We ran PBEsol on Au incorporated on the Pt sublattice (Au_Pt) (site 1 of 4) in In3Pt7 (P-1, #2) (1 in 21) and found that its D(E) averaged from about 0.4 eV below to about 0.4 eV above EF is 0.503 states/eV per atom.